Computed values

Compound & Space group & Case & Method & Remark & Result \\
\hline
trigonal CGe₃SnTi₃ & P3m1 & - & AM05 & - & DOS within ~0.2 eV of EF 0.734 states/eV per atom \\
tetragonal CaIn₂La₄N₂Sr & I4/mmm & - & HSE06 & - & DOS within ~0.2 eV of EF 0.282 states/eV per atom \\
tetragonal PdRh₃ & I4/mmm & - & BEEF-vdW & - & DOS within ~0.2 eV of EF 1.721 states/eV per atom; mean magnitude of the group velocity on the Fermi surface 3.121 10⁵ m/s; isotropically averaged Drude plasma energy 6.497 eV; in-plane Drude plasma frequency 6.922 eV; bare c-axis plasma frequency ωp,c 5.549 eV; ρ × λ (directional average) 4.863 10⁻¹⁶ Ω m² \\
orthorhombic B₂Fe₂In & Cmmm & - & PBEsol & not the ground state & DOS within ~0.2 eV of EF 0.560 states/eV per atom; spin polarisation near the Fermi level -2.95 %; arithmetic mean of the Voigt and Reuss shear moduli 67.67 GPa; VRH-averaged elastic modulus E 181.4 GPa; largest local magnetic moment (spin contribution) 1.018 μ_B; Poisson's ratio (Hill) 0.340 \\
orthorhombic Au₃BMg & Amm2 & lattice parameters set to MgRh₃B values & SCAN & - & DOS within ~0.2 eV of EF 0.431 states/eV per atom \\
orthorhombic RuV₄W & Cmmm & -1% equibiaxial strain in (001) & AM05 & - & DOS within ~0.2 eV of EF 0.499 states/eV per atom \\
trigonal CdSi₂SrZn₂ & P3̄m1 & - & LDA & - & DOS within ~0.2 eV of EF 0.234 states/eV per atom \\
trigonal Al₃As₂BN₂ & P3m1 & lattice parameters set to Al₃BN₂P₂ values & r²SCAN & - & DOS within ~0.2 eV of EF 0.084 states/eV per atom \\
trigonal AlCHfZr & P3̄m1 & - & HSE06 & - & DOS within ~0.2 eV of EF 0.238 states/eV per atom \\
TaMnIr2 & I-4m2 & - & r2SCAN+rVV10 & not the ground state & DOS within ~0.2 eV of EF 0.791 states/eV per atom; mean magnitude of the group velocity on the Fermi surface 2.994 10⁵ m/s; spin polarisation near the Fermi level 24.83 %; largest local magnetic moment (spin contribution) 3.505 μ_B \\
monoclinic AuBa₂In₃ & Cm & - & r²SCAN & - & DOS within ~0.2 eV of EF 0.640 states/eV per atom; isotropically averaged Drude plasma energy 2.880 eV; ρ × λ (directional average) 24.59 10⁻¹⁶ Ω m² \\
tetragonal AlSc₂Zr & P4/mmm & lattice parameters set to MgSc₂Zr values & PBEsol & - & DOS within ~0.2 eV of EF 1.056 states/eV per atom; mean magnitude of the group velocity on the Fermi surface 2.377 10⁵ m/s; isotropically averaged Drude plasma energy 3.218 eV; in-plane Drude plasma frequency 3.512 eV; bare c-axis plasma frequency ωp,c 2.530 eV; ρ × λ (directional average) 15.45 10⁻¹⁶ Ω m² \\